First-principles data

Mg$_{4}$HfTi$_{5}$O$_{16}$ (Cm, #8) by r2SCANh → formation energy -3.3 eV/atom
rhombohedral GaF$_{3}$, non-spin-polarized by r2SCAN → formation energy -2.9 eV/atom; vs measured: GaF3 (hexagonal, R-3c): formation enthalpy -1163 kJ/mol
K$_{4}$SrU$_{3}$O$_{12}$ (Im$\bar{3}$m, #229) by r2SCAN → formation energy -3.0 eV/atom
Al6C3N2 (R-3m) by r2SCAN → formation energy -0.5 eV/atom